Simulation summary

We ran r2SCAN on the manganese cobalt arsenide Mn₄Co₇As₆ (#229) and found that its net magnetic moment is 1.5 μB/atom.

When the silver platinum oxide AgPt₂O₆ (#162) is calculated with r2SCAN, the theoretical band gap with spin-orbit coupling is 0.00 eV.